Cu2GeTe3 in Fdd2, neutral Ge vacancy, 24-atom cell by r2SCAN -> density of states N(E) averaged over approximately EF ± 0.4 eV 0.461 states/eV per atom